First-principles data

The band of the antisymmetric Ge-H stretch of GeH3 bonded to Si (mixed with the antisymmetric Ge-H stretch of GeH3 bonded to Ge; 2 modes per cell) at the reacting site after the step Ge2H6(g) → GeH3* + GeH3* (at the two atoms of one dimer (bare Si and bare Ge)) on Si(001)-2×1 with adsorbed H on all spectator sites (lateral cell size 2.4 nm²) was studied in rev-vdW-DF2 (remark: the product may have lower forms), where its mean length of the bonds involved in the stretch equals 1.542 angstrom.
The band of the Si-O stretch of OH bonded to Si (mixed with the bend of OH bonded to Si; motion of the slab's own bonds; 9 modes per cell) at the reacting site before the step O-H* + Si(nPr)(OMe)3 → O-Si(nPr)(OMe)2* + MeOH on α-cristobalite SiO2(101) with 4.9 single silanols per nm² (1.6 nm² cell) was studied in r²SCAN+rVV10, where its mean length of the bonds involved in the stretch equals 1.630 angstrom, its interatomic force constant along the bond axis, from the Cartesian Hessian equals 26.3 eV/Å² and its participation of the named motion in the band equals 54 %.
The band of the C-H stretch of CH bonded to two C and O (one mode per cell) at the reacting site after the step AlMe2(OiPr) → AlMe(OiPr)* + Me* on bare molybdenum (110) substrate (lateral cell size 1.1 nm²) was studied in r²SCAN+rVV10 (remark: the product may have lower forms), where its mean length of the bonds involved in the stretch equals 1.113 angstrom and its interatomic force constant along the bond axis, from the Cartesian Hessian equals 23.4 eV/Å².
The band of the antisymmetric Si-C stretch of CH3 bonded to Si (mixed with the rock of CH3 bonded to Si; one mode per cell) at the reacting site after the step O-H* + SiMe3(NMe2) → O-SiMe3* + HNMe2 on β-Si$_{3}$N$_{4}$(0001) with 6.0 OH/nm² and 6.0 NH/nm² (lateral cell size 1.5 nm²) was studied in rev-vdW-DF2 (remark: the product may have lower forms), where its mean length of the bonds involved in the stretch equals 1.870 angstrom.
Within r²SCAN+rVV10, the band of the Hf-Cl stretch of Cl bonded to Hf (mixed with the Hf-O stretch of OH bonded to two Hf; one mode per cell) at the reacting site before the step O-H* + (O)2HfCl2* → (O)3HfCl* + HCl (earlier: HfCl4 binds at O-H and loses Cl as HCl, then the grafted group loses Cl as HCl to another O-H; one surface proton had also moved) on hydroxylated m-HfO$_{2}$(001) with 7.6 bridging OH/nm² (lateral cell size 1.1 nm²) is found to have a mean length of the bonds involved in the stretch of 2.359 angstrom and an interatomic force constant along the bond axis, from the Cartesian Hessian of 13.2 eV/Å².
Within r²SCAN+rVV10, the band of the C-H stretch of CH3 bonded to Si (the higher in wavenumber of 2 such; one mode per cell) at the reacting site after the step SiMe3Cl → SiMe3* + Cl* on bare α-Al$_{2}$O$_{3}$(0001) slab (lateral cell size 1.4 nm²) (remark: other bonds also changed, which the equation doesn't show; the product may have lower forms) is found to have a mean length of the bonds involved in the stretch of 1.098 angstrom and an interatomic force constant along the bond axis, from the Cartesian Hessian of 29.6 eV/Å².
The band of the Ge-H stretch of GeH bonded to three Ge (2 modes per cell) at the reacting site after the step B2H6(g) → BH3* + BH3(g) (at two bonded surface atoms (bare Ge and bare Ge)) on Ge(110) covered with hydrogen except at the reacting site (lateral cell size 1.4 nm²) was studied in r²SCAN+rVV10 (remark: the product may have lower forms), where its mean length of the bonds involved in the stretch equals 1.542 angstrom and its interatomic force constant along the bond axis, from the Cartesian Hessian equals 14.9 eV/Å².
The band of the Al-N stretch of NH bonded to Al and Hf (mixed with the bend of NH bonded to Al and Hf; twist of NH2 bonded to Al and Hf; one mode per cell) at the reacting site before the step N-H* + N-Hf(NH2)3* → (N)2Hf(NH2)2* + NH3 (earlier: HfCl4 binds at N-H and loses Cl as HCl, then NH3 replaces the grafted group's Cl with NH2, releasing HCl (three times)) on AlN(10-10), with one NH2 on each top Al and one H on each top N (0.9 nm² cell) was studied in PBEsol (remark: another conformer than in r2SCAN+rVV10), where its mean length of the bonds involved in the stretch equals 1.825 angstrom.
Within rev-vdW-DF2, the band of the W-O stretch of O bonded to Ga and W (mixed with the Ga-O stretch of O bonded to Ga and W; one mode per cell) at the reacting site after the step O-WF5* + H2O → O-WF4(OH)* + HF (earlier: WF6 binds at O-H and loses F as HF) on amorphous InGaZnO$_{4}$ slab bearing 6.9 OH per square nanometer of surface (lateral cell size 1.2 nm²) (remark: one small patch, and a learned potential made the glass; the product may have lower forms) is found to have a mean length of the bonds involved in the stretch of 1.813 angstrom.
The band of the Al-Cl stretch of Cl bonded to Al (one mode per cell) at the reacting site before the step MoCl4* → MoCl3* + Cl* (earlier: MoCl5 dissociates at its bond to Cl) on bare Al(111) (1.1 nm² cell) was studied in rev-vdW-DF2, where its mean length of the bonds involved in the stretch equals 2.177 angstrom.
The band of the symmetric C-H stretch of CH3 bonded to Pt (3 modes per cell) at the reacting site after the step Pt(MeCp)Me3 → C9H15Pt* + H* (Pt(MeCp)Me3 dissociates at a C-H bond of the ring's methyl) on bare iridium (111) substrate (lateral cell size 1.0 nm²) was studied in PBEsol (remark: the product may have lower forms), where its mean length of the bonds involved in the stretch equals 1.102 angstrom.
Within PBEsol, the band of the antisymmetric Ru-O stretch of O bonded to three Ru and Si (one mode per cell) at the reacting site after the step SiMe3(NMe2) → SiMe3* + NMe2* on Ru(0001), with a quarter layer of O in hcp hollows (2×2) (1.0 nm² cell) (remark: the product may have lower forms) is found to have a mean length of the bonds involved in the stretch of 2.185 angstrom.
Within PBEsol, the band of the symmetric N-H stretch of weakly hydrogen-bonded NH2 bonded to Ga and Hf (one mode per cell) at the reacting site after the step N-H* + HfCl4 → N-HfCl3* + HCl on NH$_{2}$/H-terminated GaN(10$\bar{1}$0) (one NH$_{2}$ on each surface Ga, one H on each surface N) (lateral cell size 1.0 nm²) (remark: the product may have lower forms) is found to have a mean length of the bonds involved in the stretch of 1.031 angstrom.
Within PBEsol, the band of the symmetric Hf-Cl stretch of Cl bonded to Hf (one mode per cell) at the reacting site after the step HfCl4 → HfCl3* + Cl* on bare (001) surface of monoclinic WO$_{3}$ (lateral cell size 1.1 nm²) (remark: the product may have lower forms) is found to have a mean length of the bonds involved in the stretch of 2.293 angstrom.
The band of the antisymmetric C-H stretch of CH3 bonded to C (one mode per cell) at the reacting site before the step Et* + H* → C2H6 (earlier: C2H6 dissociates at a bond to H) on bare rhodium (111) substrate (lateral cell size 1.0 nm²) was studied in r²SCAN+rVV10, where its mean length of the bonds involved in the stretch equals 1.092 angstrom and its interatomic force constant along the bond axis, from the Cartesian Hessian equals 30.2 eV/Å².